First-principles data

Crystal	Symmetry	Method	Result
MnNiGaGe2	P4/nmm	r²SCAN	signed spin polarisation of the current (majority +, minority −) 0.0 %; lowest plasma frequency ωp along any direction 1.84 eV; largest principal value of the plasma frequency tensor 4.82 eV; resistivity × mean free path (ρλ) 16.5 10⁻¹⁶ Ω m²; resistivity–mean free path product along the most favorable axis 11.9 10⁻¹⁶ Ω m²; product of bulk resistivity and mean free path along the least favourable axis 71.6 10⁻¹⁶ Ω m²
Nb2C (niobium subcarbide)	P-3m1	r²SCAN+rVV10	signed spin polarisation of the current (majority +, minority −) 0.0 %; r.m.s. velocity on the Fermi surface 4.51 10⁵ m/s; lowest plasma frequency ωp along any direction 3.02 eV; resistivity × mean free path (ρλ) 25.2 10⁻¹⁶ Ω m²; resistivity–mean free path product along the most favorable axis 23.0 10⁻¹⁶ Ω m²; product of bulk resistivity and mean free path along the least favourable axis 26.5 10⁻¹⁶ Ω m²
AgMo6Se2S6	R-3	r²SCAN	signed spin polarisation of the current (majority +, minority −) 0.0 %; lowest plasma frequency ωp along any direction 1.62 eV; largest principal value of the plasma frequency tensor 1.95 eV; resistivity × mean free path (ρλ) 35.9 10⁻¹⁶ Ω m²; resistivity–mean free path product along the most favorable axis 30.5 10⁻¹⁶ Ω m²; product of bulk resistivity and mean free path along the least favourable axis 39.4 10⁻¹⁶ Ω m²
Fe2GaAl	I4/mmm	r²SCAN	signed spin polarisation of the current (majority +, minority −) 0.0 %; lowest plasma frequency ωp along any direction 2.99 eV; largest principal value of the plasma frequency tensor 3.17 eV; resistivity × mean free path (ρλ) 24.9 10⁻¹⁶ Ω m²; resistivity–mean free path product along the most favorable axis 22.7 10⁻¹⁶ Ω m²; product of bulk resistivity and mean free path along the least favourable axis 31.2 10⁻¹⁶ Ω m²
La2H5	R-3m	r²SCAN+rVV10	signed spin polarisation of the current (majority +, minority −) 0.0 %; r.m.s. velocity on the Fermi surface 4.79 10⁵ m/s; lowest plasma frequency ωp along any direction 2.27 eV; resistivity × mean free path (ρλ) 29.7 10⁻¹⁶ Ω m²; resistivity–mean free path product along the most favorable axis 25.2 10⁻¹⁶ Ω m²; product of bulk resistivity and mean free path along the least favourable axis 45.7 10⁻¹⁶ Ω m²
Ta2Te	P4/nmm	r²SCAN	signed spin polarisation of the current (majority +, minority −) 0.0 %; lowest plasma frequency ωp along any direction 1.53 eV; largest principal value of the plasma frequency tensor 2.57 eV; resistivity × mean free path (ρλ) 25.9 10⁻¹⁶ Ω m²; resistivity–mean free path product along the most favorable axis 21.7 10⁻¹⁶ Ω m²; product of bulk resistivity and mean free path along the least favourable axis 42.0 10⁻¹⁶ Ω m²
D022 TiAl3	I4/mmm	r²SCAN	signed spin polarisation of the current (majority +, minority −) 0.0 %; lowest plasma frequency ωp along any direction 4.14 eV; largest principal value of the plasma frequency tensor 4.54 eV; resistivity × mean free path (ρλ) 14.4 10⁻¹⁶ Ω m²; ρλ product along the best axis 14.1 10⁻¹⁶ Ω m²; product of bulk resistivity and mean free path along the least favourable axis 14.9 10⁻¹⁶ Ω m²
PrPd2In	P63/mmc	r²SCAN+rVV10	signed spin polarisation of the current (majority +, minority −) 0.0 %; r.m.s. velocity on the Fermi surface 6.01 10⁵ m/s; lowest plasma frequency ωp along any direction 3.85 eV; resistivity × mean free path (ρλ) 13.7 10⁻¹⁶ Ω m²; resistivity–mean free path product along the most favorable axis 11.9 10⁻¹⁶ Ω m²; product of bulk resistivity and mean free path along the least favourable axis 19.7 10⁻¹⁶ Ω m²